Computed values

compound	symmetry	case	functional	remark	result
La2ZnO4	I4/mmm, tetragonal	-	r²SCAN+rVV10	-	volume per atom 14 Å³/atom
ZnGa5ZrN7	P21, monoclinic	(201)-oriented surface	r²SCAN	-	surface energy σ 1.7 J/m^2
HfVSi2	Pbam, orthorhombic	-	r²SCAN	-	K_0 164 GPa
Y2CdS4 thiospinel	-	start: r²SCAN	G0W0@r²SCAN	-	minimum direct G0W0 band gap (r2SCAN starting point) 2.70 eV; lowest direct bandgap relative to the fundamental bandgap (one-shot GW from r2SCAN) 0.00 eV
AgMgGe22O46	P-1, triclinic	-	r²SCANh	-	volume per atom 10 Å³/atom
Mn2FeRh3	P-3m1, trigonal	(0001)-oriented surface	r²SCAN	-	surface energy σ 2.4 J/m^2
Nb3Cu2Tl2	P4/mmm, tetragonal	(001)-oriented surface, slab: large	r²SCAN	-	r²SCAN adsorption energy of H 0.34 eV
LaY8Mn7O24	P-1	-	r²SCAN+U	-	K_0 158 GPa
Ni2Si	Pnma, orthorhombic	(100)-oriented surface, NSP calculation	r²SCAN	-	surface energy σ 2.0 J/m^2
LiSr3AlSb2Se2	P21/c, monoclinic	-	r²SCAN+rVV10	-	heat of formation -1.5 eV/atom
Y7PuB16	P6/mmm, hexagonal	-	r²SCAN	-	density ρ 5.91 g/cc; formation energy with respect to competing phases 31 meV/atom; cohesive energy E_c 6.06 eV/atom; density of states at the Fermi level 0.32 per eV per atom
Zr4Mn3Fe3Pd2	P-6m2, hexagonal	-	r²SCAN	-	volume per atom 16 Å³/atom
PbBi6O8(SO4)3	P-1, triclinic	-	r²SCAN	-	shear modulus 37 GPa; E-modulus 100 GPa
NiSi3P4	I-42m, tetragonal	(102)-oriented surface, NSP calculation	r²SCAN	-	surface energy σ 0.8 J/m^2
LuOF	R-3m, rhombohedral	-	HSE06	-	calculated energy gap 6.9 eV
Sc3Mo8N16	R-3m, rhombohedral	(0001)-oriented surface	r²SCAN	-	surface energy σ 1.8 J/m^2
Co3Ga	P63/mmc, hexagonal	(10-10)-oriented surface	r²SCAN	-	surface energy σ 1.4 J/m^2
GdBi5Ge6Te15	P31m, trigonal	-	r²SCAN+rVV10	-	volume per atom 31 Å³/atom
Bi6TiO14	R32	-	r²SCAN	-	magnetic moment 0.0 μ_B/atom
Sc2(CN2)3	R-3c	-	r²SCAN	-	heat of formation -0.9 eV/atom
MnFeSi2N4	Pc, monoclinic	-	HSE06	-	calculated minimum direct energy gap 3.48 eV
K2Pt8Zn	R-3m	(0001) surface	r²SCAN	-	surface energy σ 0.9 J/m^2
Ce2AsO2	P-3m1, trigonal	-	r²SCAN	the magnetic order is undecided	largest atomic magnetic moment 0.54 Bohr magnetons; magnetization 0.00 T; magnitude of the spin polarisation of the Fermi-level density of states 0.00 %; energy of the lowest non-ferromagnetic order relative to the ferromagnetic state -2 meV per magnetic atom
LiBaSrBiSe	P63mc, hexagonal	-	DD-r²SCANH with spin-orbit coupling	-	calculated energy gap 1.1 eV